Task: estimate the LDA+U result for Sr$_2$ZrTiO$_6$ [C2/m] (+1.6% biaxial strain in the (001) plane, other dimensions held).
Answer: calculated E$_{gap}$ 2.71 eV

Q: What does r2SCAN+rVV10+SOC give for Nb$_2$Te [P4/nmm]?
A: The calculated E$_{gap}$ is 0.00 eV.